First-principles data

HSE06 ΔSCF on r2SCAN geometries predicts that Be on B's site in h-BN in P63/mmc (at the measured lattice, charge -1, atom: N with 2 B at 1.40 Å and 1 Be at 1.55 Å, 1.5 Å from the defect) (remark: such values missed their lab check) has a N 1s binding energy shift with respect to the pristine bulk of -2.53 eV.
r2SCAN+rVV10//rev-vdW-DF2 gives cyclo[CCCH2CH2CH(O)CCHCH]_ad → CHCHCCH(O)CH2CH2CC_ad on the (100) surface of Ir (remark: the same calculation in rev-vdW-DF2 missed its lab check) an activation energy (E_a) relative to the adsorbed reactant state of 0.82 eV.
PBEsol ΔSCF on r2SCAN+rVV10 geometries predicts that a Ti atom (in C4H13N2OTi; bonded to O and 2 N, and to O of the surface) of the adsorbed product of the step O-Ti(NMe2)3* + OH → O-Ti(NMe2)2(OH)* + NMe2 (earlier: Ti(NMe2)4 binds at O-H and loses NMe2 as HNMe2) on hydroxylated anatase TiO2(001) slab with 4.7 terminally bound OH per nm² of surface (θ = 0.78 nm⁻²) (remark: its lab check passed, but had no case like this; the real surface's full reconstruction is left out; the product may have lower forms; less sure for a transition metal in a compound) has a Ti 2p3/2 chemical shift referenced to the substrate's own Ti 2p3/2 line of -1.87 eV.
ωB97M-V//r2SCAN+rVV10 gives the reaction ScBr* + F* + HBr(g) → ScBr2* + HF(g) at a top Sc atom (originally bonded to 6 F) on ScF3 (100) facet at its site of sixfold coordination (surface unit cell of 1.62 nm²) (remark: not checked against measurements) a ΔE_uptake of the ligand of -0.01 eV.
rev-vdW-DF2//r2SCAN+rVV10 predicts that the reaction GaCl3(g) → GaCl2* + Cl* (dissociative adsorption; GaCl2 goes to the In adatom and Cl to the N rest atom) at an adatom and the nearest rest atom (bare In and bare N) on clean InN(000-1) with a 2×2 In-adatom reconstruction (surface cell area 1.30 nm²) (remark: r2SCAN+rVV10 missed its lab check on barriers; a higher saddle may lie on the way; a spin crossing wasn't calculated) has a surface reaction barrier from the adsorbed reactant, E_act of 3.36 eV, a transition state energy with respect to the isolated reactants of -0.34 eV and a reverse reaction barrier of 0.60 eV.
LAK on r2SCAN geometries gives an O atom (bonded to 2 Ga and 2 Zn; to 1 Ga and 2 Zn without the defect; 3.14 Å from the defect) at interstitial H (charge -1; as a hydroxyl; nearest metals Ga at 2.4 Å, Zn at 2.7 Å, Ga at 2.7 Å, Ga at 3.0 Å and Zn at 3.1 Å) in amorphous Ga-Zn-O with Ga:Zn = 2:1 (remark: such values missed their lab check; a learned potential made the glass; metals trap two of the electrons) an oxygen-17 quadrupolar coupling C_Q of 2.20 MHz.
harmonic transition-state theory on RPBE//rev-vdW-DF2 gives the reaction Mo(CH2CHCH2)Cp(CO)2* → Mo(cyclo[CCHCHCHCH])(CH2CHCH2)(CO)2* + H* on Mo(110) precovered with 4.6 NH per nm² (1.75 nm² surface supercell) (remark: the barrier may be too high, as the path starts above the reactants' lowest state; may be too fast, as any rise to the separated fragments isn't counted) a log10(k_1/s⁻¹), forward step, T = 200 °C of -5.2, a log10(k_1/s⁻¹), forward step, T = 300 °C of -2.0, a log10(k_1/s⁻¹), forward step, T = 400 °C of 0.2 and a decadic logarithm of the reactive sticking coefficient at 300 °C in the absence of blocking by the layer of -6.3.
r2SCAN ΔSCF gives an In atom (with a share of the trapped electrons; neighbours O at 2.12 and 2.16 Å; H at 1.82 Å; nearest metal In at 2.86 Å; 1.44 Å from the defect) at an O vacancy holding one H (charge -1; as H on metal; the missing O was bonded to 3 In; nearest metals In at 1.4 Å, In at 2.2 Å, In at 2.6 Å, In at 3.6 Å and Ga at 3.8 Å) in amorphous 4:1:1 indium-gallium-zinc oxide (remark: not checked against measurements; a learned potential made the glass; metals trap two of the electrons, and in HSE06 such forms are almost never as stable as charge +1; includes a lasting rearrangement of the glass; without the cell's charged background, about 0.2 eV higher per unit of positive charge) a ΔE_B(In 3d) with respect to the pristine-film In average of 0.13 eV.
optB86b-vdW on r2SCAN geometries predicts that vacancy-assisted Ge migration in AlSc in Pm-3m (from substitutional Ge on the Sc sublattice plus an Sc vacancy, the most stable pair having Ge on an Al site) (remark: the same calculation in r2SCAN missed its lab check; an upper bound) has an E_a for diffusion at constant c_v of 0.73 eV.
r²SCAN predicts that interstitial Cu atom at the Ga-type core of a perfect 60-degree dislocation in GaAs in F-43m (Burgers vector 1/2⟨110⟩, line along ⟨110⟩, glide plane (111), core structure: glide set, with a 5/7 ring and a single period, one defect per 16.0 Å of line) has a d_min(Cu–X) in bulk, X = any neighboring atom, charge state +1 of 2.50 Å and a net charge on the copper atom from Löwdin population analysis, for the bulk defect with total charge +1 of 0.84 e.
harmonic transition-state theory on rev-vdW-DF2 predicts that the reaction Rh(hfac)(CO)2* → Rh(hfac)(CO)* + CO* on Rh(211) precovered with 1.1 hfac per nm² (1.78 nm² cell, hfac: hexafluoroacetylacetonate) (remark: this method missed its lab check on clean surfaces' barriers; may be too fast, as any rise to the separated fragments isn't counted) has a log10(k_1/s⁻¹), forward step, T = 200 °C of 11.7, a log10(k_1/s⁻¹), forward step, T = 300 °C of 12.0, a log10(k_1/s⁻¹), forward step, T = 400 °C of 12.1 and a decadic logarithm of the reactive sticking coefficient at 300 °C in the absence of blocking by the layer of 0.0.
r²SCAN gives interstitial O paired with Al substituting for Ru in Ru in P63/mmc (96-site supercell, pair distance 1.72 Å, no shared host neighbors, O coordinated to 3 Ru) (remark: not checked against measurements) a binding energy (positive for attraction) of 1.227 eV.
r²SCAN gives wurtzite AlN with Be on 8.33% of the cation sites and Si on 8.33% of the cation sites (stress-free, one quasi-random Al40Be4Si4N48 cell, uniform polarization reversal through the layered hexagonal structure) (remark: the same calculation in r2SCAN+rVV10 missed its lab check; real films switch at far lower fields) an E_c,int from the path's maximum slope, forward direction of 31.2 MV/cm and an intrinsic switching field from the maximum slope of the energy path, backward of 31.9 MV/cm.
r2SCAN-D4//rev-vdW-DF2 gives solid In2(dmae)2(Me)4 (molecular crystal, space group Pna21) (remark: the same calculation in rev-vdW-DF2 missed its lab check on differences between like compounds; melting and decomposition are ignored; this method overstates metal-organics' vapor pressures, on average over tenfold) a log10 of the vapor pressure in Pa at 25 °C of -0.8, a log10 of the vapor pressure in Pa at 50 °C of 0.6, a log10 of the vapor pressure in Pa at 100 °C of 2.9, a log10 of the vapor pressure in Pa at 150 °C of 4.7 and a sublimation temperature at 1 Torr vapor pressure of 354 K.
B2GP-PLYP-D3(BJ)//ωB97X-D3(BJ) gives the gas-phase dissociative electron attachment e⁻ + BMe2(OPh) → BMe(OPh)⁻ + CH3 (remark: not checked against measurements) a thermochemical threshold at 0 K of 4.03 eV.
r2SCAN ΔSCF on r2SCAN+rVV10 geometries predicts that an O atom (bonded to C, and to 2 Zn of the surface) of intact adsorbed hexafluoroacetylacetone (enol) on hydroxylated wurtzite ZnO(0001), with 5.6 bridging OH per nm² (coverage 0.92 per nm²) (remark: its lab check passed, but had no case like this; the slab has an unscreened polarization field; a bond of the surface opens) has a final-state (screening) contribution to the O 1s binding energy shift from the substrate line of 0.76 eV.
r2SCAN+rVV10 gives a Cl atom (in Cl2HSi; bonded to Si) of reacted SiHCl3 (split into Cl2HSi (on Ga and N) and Cl (on Ga)) on clean GaN(10-10) slab (θ = 1.01 nm⁻²) (remark: other products may be lower) an internuclear distance of the chlorine-silicon bond of 2.03 Å and a perpendicular height above the outermost heavy atom of the adsorbate-free substrate of 2.9 Å.
rev-vdW-DF2 gives the reaction Si2Cl6* → 2 SiCl3* on Si-terminated IrSi(011) (axes b < a < c) precovered with 2.5 CH2CHCH2 per nm² (1.57 nm² cell) (remark: this method missed its lab check on clean surfaces' barriers; the barrier may be too high, as the path starts above the reactants' lowest state; the barrier may be too low, as DFT didn't follow the whole path) an activation energy (E_a) relative to the adsorbed reactant state of 2.32 eV and a TS energy vs. gas-phase reactant of 1.80 eV.
r2SCAN+rVV10 gives HfO2:Se in the polar Pca21 orthorhombic phase, 3.12% anion-site substitution (fully relaxed Hf32O62Se2 supercell) a mean atomic charge of Hf from Bader analysis of 2.71 e, a mean atomic charge of O from Bader analysis of -1.36 e and a mean atomic charge of Se from Bader analysis of -1.05 e.
PBEsol ΔSCF on r2SCAN+rVV10 geometries predicts that a surface S atom (bonded to 3 Zn, and to Mo of the adsorbate; 0.2 Å below the adsorbate-free surface's top heavy atom) beside intact adsorbed MoO2Cl2 on bare zinc-blende ZnS(110) (θ = 0.82 nm⁻²) (remark: its lab check passed, but had no case like this) has a S 2p3/2 binding energy (referenced to the vacuum level of the adsorbate-free surface, calibrated to one measured line) of 167.61 eV and a S 2p3/2 chemical shift referenced to the substrate's own S 2p3/2 line of 0.44 eV.
PBEsol ΔSCF on r2SCAN geometries predicts that Li on Mg's site next to a vacancy of O in MgO in Fm-3m (charge +1, atom: Li with 5 O at 1.92 to 2.15 Å, part of the defect) (remark: such values missed their lab check, which had only other elements) has a Li 1s XPS chemical shift vs. Li on the Mg site (q = -1) of 0.91 eV.
r²SCAN gives a single Ti impurity in carbon-doped silicon oxide (SiCOH) with 25% CH2 bridging (charge 0 e, most stable site in each amorphous cell, cell-averaged) (remark: the glass is a bond-switching model) a q_Bader(Ti) of 1.42 e and a total spin moment M_tot of 2 μ_B.
LC-ωPBE gives an unsaturated bond on a Ge atom bonded to three other Ge atoms, close to the interface of GeO2 on Ge(001) (1.5 Å into the Ge from interface 2, total charge 0, reaction: Ge• + HF → Ge-F + H) (remark: one path at one site in one model; not checked against measurements) an asymptotic reaction energy (separated reactants to separated products) of 1.50 eV.
PBE0-D3(BJ)//ωB97X-D3(BJ) gives the gas-phase protolysis RhF6 + PH3 → Rh(PH2)F5 + HF (remark: the same calculation in ωB97M-V missed its lab check on transition metals' reaction enthalpies; a species has a lower, rearranged form; a species is a high-lying quartet, not what would really form) a H(products) − H(reactants) at 298 K of -181.7 kJ mol⁻¹.